Calculated properties

compound	symmetry	method	result
Li2SrSiO4	P3121	PBEsol, at the ground state's structure	estimated energy of the trivalent cerium 5d state below the bottom of the conduction band 1.01 eV
triclinic UHf22SnO24N16	P1, #1	r2SCANh	volumetric mass density 9.03 g/cc